Calculations on barium and tungsten co-doped Hf₀.₅Zr₀.₅O₂, monoclinic P21/c polymorph, 6.25% and 6.25% of cation sites respectively (cell and ions relaxed to zero stress, single Hf₁₄Zr₁₄Ba₂W₂O₆₄ SQS cell) with r2SCAN+rVV10 yield a monoclinic angle of 97.2 ° and an average volume per cation of 36.13 Å3.
With r2SCAN+rVV10, we obtain for monoclinic (P21/c) ZrO2 with V on 3.12% of the cation sites and N on 1.56% of the anion sites (stress-free, one quasi-random Zr31VO63N cell) a monoclinic angle of 99.2 ° and an average volume per cation of 34.91 Å3.